According to LAK on r2SCAN geometries, an O vacancy (charge +1; the missing O was bonded to 3 Ga; nearest metals Ga at 1.6 Å, Ga at 1.8 Å, Ga at 1.9 Å, Ga at 3.3 Å and Zn at 3.5 Å) in amorphous Ga-Zn mixed oxide with a molar Ga-to-Zn ratio of 2:1 (remark: not checked against measurements; a learned potential made the glass; it may ionize in a larger cell; this form is never the stable one in HSE06) has a standard deviation of the whole ESR pattern from In, Ga and H hyperfine splittings of 59.0 mT, a standard deviation of the whole ESR pattern from In, Ga and H hyperfine splittings (without the nucleus that adds most) of 22.6 mT and a participation ratio of the spin (as a share of a cell of about 170 atoms) of 0.060.
According to r2SCAN-D4//ωB97X-D3(BJ), the gas-phase reaction Hf(CH3)2Cp2 + Si(O)(OSiH3)3 → Hf(CH2)(CH3)Cp2 + Si(OH)(OSiH3)3 (second reactant: a molecular model of a non-bridging oxygen, which is an Si-O radical; surface modeled: silica) (remark: not checked against measurements) has a reaction enthalpy at 298 K of -101.4 kJ/mol.
According to CCSD(T)//ωB97X-D3(BJ), the dipolar dissociation (DD) channel e⁻ + SiCl(OH)$_{2}$ → [OH]⁻ + [SiCl(OH)]⁺ + e⁻ (gas phase) (remark: not checked against measurements) has a thermochemical threshold energy at 0 K of 11.09 eV.
According to HSE06 on r2SCAN geometries, InAs (F-43m) at a substitutional Bi doping level of 5.6×10²⁰ cm⁻³ (As-site dopant fraction x = 3.12%) (neutral dopants in a periodic supercell, lattice constants fixed at the undoped r2SCAN+rVV10 values, without SOC) (remark: not checked against measurements) has a shift of the valence band edge on doping (aligned at the host's cores) of 0.067 eV, a spectral weight kept by the valence band edge of 95 %, a share of the valence band edge on Bi of 6.7 %, a shift of the conduction band edge on doping (aligned at the host's cores) of 0.022 eV, a spectral weight kept by the conduction band edge of 99 % and a share of the conduction band edge on Bi of 1.2 %.
According to RPBE ΔSCF on r2SCAN+rVV10 geometries, an N atom (in C6H17N3Si; bonded to 2 C and Si) of reacted SiH(NMe2)3 (split into C6H18N3Si (on W) and H (on W)) on adsorbate-free W(110) (adsorbed at a surface density of 0.88 × 10¹⁴ per cm²) (remark: its lab check passed, but had no case like this; other products may be lower; the hole is probably overscreened in this small cell) has a core-level N 1s binding energy (from the Fermi level, calibrated to one measured line) of 398.54 eV.
According to scalar-relativistic MP2, an isolated pair of neutral Y and Os atoms (lowest electronic state found, relative to the separate atoms) (remark: not checked against measurements; lacks spin-orbit coupling, which matters here; less sure, as one determinant describes the pair poorly) has an interaction energy (2 Å apart) of -4.088 eV.
At the RPBE on r2SCAN+rVV10 geometries level, a shorted MIM capacitor with a wurtzite Al$_{0.67}$Sc$_{0.33}$N(0001) dielectric and Al(111) electrodes (8 cation planes thick, ordered alloy with zigzag chains of the rarer cation, fcc Al strained to fit the film, abrupt single-domain model, with 1/3 F added for each outermost cation at its top interface) (remark: not checked against measurements; an electrode reconstructed; such voltages were far off in lab checks, mostly with the wrong sign) shows a built-in voltage (top electron barrier minus bottom, at zero displacement field) of 0.30 V.
At the ωB97M-V//PBE0-D3(BJ) in PySCF level, the gas-phase reaction BMe2(OEt) → BMe2 + OEt (remark: not checked against measurements) shows a bond dissociation enthalpy at 298 K of 570.2 kJ/mol.
According to rev-vdW-DF2, an ordered monolayer of the alkyne C14H26 (Si-H* + R-C≡CH → Si-CH=CHR*, R = dodecyl) on Si(111) with every atop Si site capped by one H atom (3.13 molecules/nm², 2 per cell) has a number of gauche bonds in the tails of 0 per cell, a mean number of bonds to the surface of 1 per molecule and a mean bond length from the molecule's C to the surface's Si of 1.87 Å.
At the HSE06 on r2SCAN geometries level, a Ga atom (bonded to 4 O; to 5 O without the defect; 3.81 Å from the defect) at an O vacancy holding one H (charge +1; as H on metal; the missing O was bonded to 2 In and 1 Ga; nearest metals Ga at 1.9 Å, In at 2.0 Å, In at 2.4 Å, Ga at 3.3 Å and Zn at 3.4 Å) in amorphous InGaZnO4 (cooled at 3 K/ps) (remark: such values missed their lab check; a learned potential made the glass) shows a quadrupole coupling C_Q of ⁷¹Ga of 19.2 MHz.
According to ωB97M-V//PBE0-D3(BJ), the gas-phase reaction Ti(NMe2)3(acac) → Ti(NMe2)2(acac) + NMe2 (acac: acetylacetonato) (remark: not checked against measurements) has a bond dissociation enthalpy at 298 K of 254.5 kJ/mol, a Gibbs energy of reaction at 298 K and 1 bar of 197 kJ/mol, a Gibbs energy of reaction at 500 K and 1 bar of 157 kJ/mol and a Gibbs energy of reaction at 700 K and 1 bar of 117 kJ/mol.
At the LAK on r2SCAN geometries level, GaN (P63mc) at a doping level of 1.2×10²¹ cm⁻³ (2.78% substitution of N by Si) (neutral dopants on a regular lattice, r2SCAN cell of the dopant-free crystal, SOC off) (remark: not checked against measurements; the valence band edge is ill-defined) shows a calculated mean energy of the lowest minority-spin impurity band in the gap (above the valence band edge) of 0.80 eV, a calculated bottom of the lowest minority-spin impurity band in the gap (above the valence band edge) of 0.60 eV, a calculated top of the lowest minority-spin impurity band in the gap (above the valence band edge) of 1.42 eV, a filling of the lowest minority-spin impurity band in the gap of 94 %, a share on Si of the lowest minority-spin impurity band in the gap of 23 % and a share on Si's neighbors of the lowest minority-spin impurity band in the gap of 29 %.
At the rev-vdW-DF2//r2SCAN+rVV10 level, the etch step (*NH)(*O)2SiF + H(g) → (*O)2SiHF + *NH• (H• breaking the Si-N back bond, from the Si side; NH in place of one of the site's O neighbours) on α-cristobalite SiO$_{2}$(101) with 4.9 single Si-OH groups per nm² (surface area of 1.63 nm² per cell) (remark: not checked against measurements; the product is barely a minimum) shows a reaction energy (from the separated reactants to the product) of 1.45 eV.
According to ωB97X-D3(BJ), gaseous TaO(OMe)⁺ (doublet, cation of: methoxooxotantalum) has a zero-point energy of 1.234 eV, a lowest harmonic wavenumber of 103 cm-1 and a highest harmonic wavenumber of 3205 cm-1.
According to harmonic transition-state theory on RPBE//rev-vdW-DF2, the reaction Ir(MeCp)(cod)* → Ir(cyclo[C(CH2)CHCHCHCH])(cod)* + H* on Ir(111) precovered with 0.6 (MeCp) per nm² (1.61 nm² cell, cod: 1,5-cyclooctadiene) (remark: any barrier to entering the layer is left out; may be too fast, as any rise to the separated fragments isn't counted) has a log10 of the reaction probability per collision from the gas (300 °C, if the layer doesn't block it) of -16.5.
At the r2SCAN+rVV10 level, wurtzite AlN alloyed with Ca and Ti at 8.33% and 8.33% of the cation sites, respectively (single-domain (0001) epitaxial film, 0% biaxial strain, alloy modeled by one Al$_{40}$Ca$_{4}$Ti$_{4}$N$_{48}$ SQS) (remark: not checked against measurements) shows a piezoelectric constant e33 of 1.67 C/m², a piezoelectric constant e31 of -0.55 C/m², a piezoelectric constant e15 of -0.32 C/m² and a piezoelectric constant e31,f of a clamped film of -1.21 C/m².